* interstitial H in amorphous In2O3 (in cells of 150 atoms), mean over O sites bonded to 3 In: r2SCAN meta-GGA (remark: a learned potential made the glass; not checked against measurements) ΔE relative to the O-site average, q = +1 -0.29 eV
* hydrogen interstitial (H_i) in a-In-Ga-Mg-O with In:Ga:Mg = 1:1:1, mean over O sites bonded to 1 In + 3 Mg: r2SCAN meta-GGA (remark: a learned potential made the glass; not checked against measurements) ΔE relative to the O-site average, q = +1 -0.23 eV